Formula & Symmetry & System & Theory & Remark & Result \\
\hline
Nb2CN & #166 & -1.5% biaxial strain in the (0001) plane & SevenNet-l3i5 (machine-learned potential) & - & ΔE vs. the undeformed cell 5.820 meV atom⁻¹; ⟨σ∥⟩ (tension positive) -5.555 GPa \\
Li2MnN2 & #164 & +1.5% uniaxial strain along [1-100] & PET-OMat-S (machine-learned potential) & - & ΔE vs. the undeformed cell 1.823 meV atom⁻¹; uniaxial stress σ (positive in tension) 4.601 GPa \\
LaRu3Si2 & #191 & +4.5% biaxial strain in the (0001) plane, other dimensions held & PET-MAD-S 1.6 (machine-learned potential) & - & ΔE vs. the undeformed cell 64.25 meV atom⁻¹; ⟨σ∥⟩ (tension positive) 12.34 GPa \\
ordered Ge0.25Si0.75 & #44 & +1.5% biaxial strain in the (010) plane, other dimensions held & GFN1-xTB (tight binding) & - & ΔE vs. the undeformed cell 5.898 meV atom⁻¹; ⟨σ∥⟩ (tension positive) 2.671 GPa \\
Sn4Si4C5Ge3 & #6 & -1.5% biaxial strain in the (100) plane & r²SCAN & doubtful & ΔE vs. the undeformed cell 5.746 meV atom⁻¹ \\
ordered CsTlI1.5Cl1.5 & #160 & +0.5% biaxial strain in the (0001) plane & SevenNet-l3i5 (machine-learned potential) & - & ΔE vs. the undeformed cell 0.122 meV atom⁻¹; ⟨σ∥⟩ (tension positive) 0.091 GPa \\
ordered Hf0.375Zr0.375Ti0.25O2 & #5 & -1% biaxial strain in the (010) plane & SevenNet-l3i5 (machine-learned potential) & - & ΔE vs. the undeformed cell 2.158 meV atom⁻¹; ⟨σ∥⟩ (tension positive) -3.148 GPa \\
LiCa3MgB3N6 & R-3m & +3.6% biaxial strain in the (0001) plane & GGA-PBEsol & - & ΔE vs. the undeformed cell 18.80 meV atom⁻¹; ⟨σ∥⟩ (tension positive) 6.692 GPa \\